Simulation summary

Formula  Symmetry  System  Functional  Remark  Valence band maximum below the vacuum level [eV]  expt.
lizardite (Mg3H4Si2O9)  No. 157  2D form, 2 layers  LDA  doubtful  1.33  -
Pb2SnS2Te  No. 164  (10-10)-oriented surface, 14.8 Å film  HSE06  -  5.32  -
magnesium oxide  No. 186  (10-10)-oriented surface, 11.3 Å film  GGA-PBEsol  -  5.08  MgO (Fm-3m): ionisation energy 6.7 eV (MIES)
LaYGeSe  R3m  (11-20) surface, 4.2 Å film  GGA-PBEsol  -  3.51  -
BaAlSnH  -  (11-20) surface slab, about 11 Å thick (on the ordered crystal's own axes)  GGA-PBEsol  -  3.86  -
Sn3GeSi2  No. 8  (010)-oriented surface, 6.4 Å film, hydrogen-capped  HSE06  -  4.97  -
Rb2SrSnTe4  No. 121  (001)-oriented surface, 19.9 Å film  r²SCAN  -  5.40  -
BaZn2Sb2  No. 164  (11-20)-oriented surface, 9.1 Å film  HSE06  -  3.82  -
Th2N2S  No. 164  (11-20)-oriented surface, 15.9 Å film  r²SCAN  -  3.70  -
SrCaAg2As2  No. 164  (11-20)-oriented surface, 8.9 Å film  r²SCAN  -  3.66  -
beta-RbCrCl3  -  (110)-oriented surface, 12.0 Å film  HSE06  not the ground state  5.15  -
LiBaP  No. 194  (11-20)-oriented surface, 9.0 Å film  HSE06  -  3.20  -
SnGe2SeTe2  Cm  (010) surface, 6.3 Å film  LDA  -  4.80  -
SrNiF6  No. 166  (11-20)-oriented surface, 10.7 Å film  r²SCAN-L  -  8.82  -
Fr4HfTe4  No. 121  (110)-oriented surface, 10.9 Å film  r²SCAN  -  4.04  -
Fr2AsOF5  No. 107  (100)-oriented surface, 6.4 Å film  HISS  -  7.56  -
KLiCu2Cl4  No. 23  (010)-oriented surface, 11.0 Å film  HSE06  -  6.72  -
strontium trisulfide  No. 41  (100)-oriented surface, 6.7 Å film  HSE06  -  5.31  -
HfSnS4  No. 11  2D form, 1 layer  TASK  -  7.07  -
Hf3TiS4Se4  -  tellurium replacing sulfur (site 4 of 4) in a sheet, 1 in 12  sX-LDA  doubtful  6.30  -
Cs2PbCl2At2  No. 139  (100)-oriented surface, 5.7 Å film  LDA  -  5.63  -
InNiF6  R-3  (10-10) surface, 7.3 Å film  GGA-PBEsol  -  8.33  -
BeCdSSe  No. 156  (11-20)-oriented surface, 17.1 Å film  HISS  -  5.84  -
Ga2SeS  -  bismuth replacing selenium in a sheet, 1 in 8  HISS  doubtful  6.33  -
lutetium phosphate  No. 88  (001)-oriented surface, 8.2 Å film  HLE16  -  9.02  -
strontium hydride fluoride  No. 129  (101)-oriented surface, 13.3 Å film  HSE06  -  5.36  -
Ag2CrGaF8  No. 65  (010)-oriented surface, 7.6 Å film  r²SCAN  -  6.92  -
CuAsO2  -  neutral vacant oxygen site in a sheet, 32-atom cell  LDA  doubtful  4.79  -
La2NiZnO6  R-3  (11-20) surface, 11.0 Å film  HSE06  -  7.14  -
BaMgBiH  No. 156  (11-20)-oriented surface, 12.0 Å film  HISS  -  4.59  -
PbSn2S2Se  No. 36  (110)-oriented surface, 17.0 Å film  LAK  doubtful: the cells may differ in a second way, such as a distortion that only some of them made, so their differences needn't come from the stated change  4.67  -
Hf4ZrSe10  No. 12  2D form, 1 layer  LDA  -  5.73  -